Mn$_3$Fe$_2$Ge$_3$ [Fmmm] by rVV10 → mean density of states in a window of roughly ±0.4 eV centred on E$_F$ 0.839 states/eV per atom, near-E$_F$ spin polarization -9.39 %, isotropic shear modulus μ (Hill approximation) 96.97 GPa, Young's modulus (Voigt–Reuss–Hill average) 248.6 GPa, maximum zone-centre vibrational frequency of the computational cell 306.7 cm^-1, highest spin magnetic moment among all atomic sites 2.266 μB
Sc4SnBiN2 [P-6m2], C substituting for N, 1 in 8 by MS-B86bl → mean density of states in a window of roughly ±0.4 eV centred on E$_F$ 0.428 states/eV per atom
TaVFe$_4$ [F$\bar{4}$3m] by r2SCAN → mean density of states in a window of roughly ±0.4 eV centred on E$_F$ 0.743 states/eV per atom, near-E$_F$ spin polarization 43.23 %, highest spin magnetic moment among all atomic sites 2.415 μB
Ni$_2$AuIn [Fm$\bar{3}$m] by r2SCAN → mean density of states in a window of roughly ±0.4 eV centred on E$_F$ 0.602 states/eV per atom
MgPdNiIn [F$\bar{4}$3m], substitutional Cu impurity at the Pd site (Cu$_{Pd}$), 25% Cu by HSE06 → mean density of states in a window of roughly ±0.4 eV centred on E$_F$ 0.325 states/eV per atom
Co3Ni [P63/mmc], Pt substituting for Ni, 1 in 6 by HSE06 (remark: doubtful: the cells may be in different spin or electronic states, so their differences needn't come from the stated change) → mean density of states in a window of roughly ±0.4 eV centred on E$_F$ 0.321 states/eV per atom, near-E$_F$ spin polarization -42.85 %, total magnetization of the cell 38.34 μB, highest spin magnetic moment among all atomic sites 2.140 μB
Ta3Nb4C3N4 [P3m1], S substituting for N (site 3 of 4), 25% S by LDA → mean density of states in a window of roughly ±0.4 eV centred on E$_F$ 0.385 states/eV per atom
IrSn2 [Fm-3m] by HSE06 → mean density of states in a window of roughly ±0.4 eV centred on E$_F$ 0.346 states/eV per atom
TiIr2 [C2/m] by HSE06 → mean density of states in a window of roughly ±0.4 eV centred on E$_F$ 0.363 states/eV per atom
Ca$_5$AuSi$_2$ [Fmmm] by r2SCAN (remark: doubtful: the average over energy may be far from the value at the Fermi level itself, and can even change the other way) → mean density of states in a window of roughly ±0.4 eV centred on E$_F$ 0.537 states/eV per atom
Ba$_4$Cu$_3$O$_6$Se [Im$\bar{3}$m], neutral Ar at an interstitial site (Ar$_{i}$), 28-atom cell by PBEsol → mean density of states in a window of roughly ±0.4 eV centred on E$_F$ 0.188 states/eV per atom
Ti$_2$Ta$_2$CoAl$_7$ [Imm2], neutral Ti vacancy (V$_{Ti}$) (site 1 of 2), 24-atom cell by PBEsol → mean density of states in a window of roughly ±0.4 eV centred on E$_F$ 0.539 states/eV per atom, total magnetization of the cell 0.000 μB, highest spin magnetic moment among all atomic sites 0.000 μB
Pt$_2$PdNi$_6$ [P4$_2$/mnm], substitutional Mn impurity at the Pd site (Mn$_{Pd}$), 1 in 4 by r2SCAN → mean density of states in a window of roughly ±0.4 eV centred on E$_F$ 1.014 states/eV per atom, near-E$_F$ spin polarization -68.40 %, total magnetization of the cell 26.92 μB, highest spin magnetic moment among all atomic sites 3.883 μB
Ta$_5$Si$_3$ [Fmmm] by r2SCAN+SOC → mean density of states in a window of roughly ±0.4 eV centred on E$_F$ 0.335 states/eV per atom
Hf$_4$Ni$_3$Au [Pm] by PBEsol → mean density of states in a window of roughly ±0.4 eV centred on E$_F$ 0.731 states/eV per atom
TiTaPt2Al4 [Pmm2], neutral Ta-on-Al antisite (site 2 of 4), 32-atom cell by vdW-DF2 → mean density of states in a window of roughly ±0.4 eV centred on E$_F$ 0.669 states/eV per atom
Ta3Ru3GeSi2 [P-62m] by LAK → mean density of states in a window of roughly ±0.4 eV centred on E$_F$ 0.518 states/eV per atom
Ag5Al4 [I4/mmm], neutral Ag vacancy (next to 6 Ag and 6 Al), 27-atom cell by r2SCAN+D3(BJ) → mean density of states in a window of roughly ±0.4 eV centred on E$_F$ 0.318 states/eV per atom
IrPt$_4$Pd$_3$ [C2/m] by optB88-vdW → mean density of states in a window of roughly ±0.4 eV centred on E$_F$ 1.466 states/eV per atom
PuH$_2$ [Fm$\bar{3}$m], neutral H vacancy (V$_{H}$), 24-atom cell by HSE06 (remark: not the ground state) → mean density of states in a window of roughly ±0.4 eV centred on E$_F$ 0.587 states/eV per atom, near-E$_F$ spin polarization 81.58 %, total magnetization of the cell 47.56 μB, highest spin magnetic moment among all atomic sites 4.589 μB
CoAlSi [F$\bar{4}$3m], neutral Si vacancy (V$_{Si}$), 24-atom cell by PBEsol → mean density of states in a window of roughly ±0.4 eV centred on E$_F$ 0.618 states/eV per atom
Ge$_2$SiC [R3m] by r2SCAN → mean density of states in a window of roughly ±0.4 eV centred on E$_F$ 0.121 states/eV per atom
AgP$_2$VS$_6$, neutral P-on-S antisite defect (P$_{S}$) (site 2 of 3) in a sheet, 20-atom cell by r2SCAN (remark: not the ground state) → mean density of states in a window of roughly ±0.4 eV centred on E$_F$ 0.230 states/eV per atom, near-E$_F$ spin polarization 35.92 %, total magnetization of the cell 3.07 μB, highest spin magnetic moment among all atomic sites 1.857 μB
Ti2C [I41/amd] by BEEF-vdW → mean density of states in a window of roughly ±0.4 eV centred on E$_F$ 0.570 states/eV per atom
Fe3ZnAl4 [P4/mmm], neutral Al-on-Fe antisite (site 1 of 3), 32-atom cell by BEEF-vdW (remark: doubtful) → mean density of states in a window of roughly ±0.4 eV centred on E$_F$ 0.748 states/eV per atom, near-E$_F$ spin polarization -3.33 %, total magnetization of the cell 3.268 μB, highest spin magnetic moment among all atomic sites 1.675 μB
YAlSi [P31m], neutral B at an interstitial site (B$_{i}$), 27-atom cell by LDA → mean density of states in a window of roughly ±0.4 eV centred on E$_F$ 0.399 states/eV per atom
Ag3AsO4 [P-43n], Ta substituting for As, 12.5% Ta by r2SCAN → mean density of states in a window of roughly ±0.4 eV centred on E$_F$ 0.191 states/eV per atom
LaCu$_4$Al$_8$ [C2/m] by HSE06 → mean density of states in a window of roughly ±0.4 eV centred on E$_F$ 0.225 states/eV per atom
PdPt$_3$Ni$_4$Ge$_2$Ti$_2$ [I4mm] by LDA (remark: doubtful: the average over energy may be far from the value at the Fermi level itself, and can even change the other way) → mean density of states in a window of roughly ±0.4 eV centred on E$_F$ 0.476 states/eV per atom
LaRh$_2$PtB [P2/m], substitutional Hf impurity at the La site (Hf$_{La}$), 1 in 6 by r2SCAN+SOC → mean density of states in a window of roughly ±0.4 eV centred on E$_F$ 0.299 states/eV per atom
Ca$_2$Rh$_3$P [R$\bar{3}$m], neutral Ca-on-Rh antisite defect (Ca$_{Rh}$), 24-atom cell by vdW-DF-C09 → mean density of states in a window of roughly ±0.4 eV centred on E$_F$ 0.489 states/eV per atom
Y2Ir4Ge3Si [P-4m2], neutral Ir vacancy (site 1 of 3), 30-atom cell by LDA → mean density of states in a window of roughly ±0.4 eV centred on E$_F$ 0.513 states/eV per atom